DFT results

- orthorhombic sodium tantalum niobium oxide (Na₃Ta₂NbO₉) (Cmmm, No. 65): HSE06 calculated bandgap 3.46 eV
- monoclinic GaIn₃TeS₃ (Pm, No. 6), +1.5% (001) biaxial strain: HSE06 calculated bandgap 1.90 eV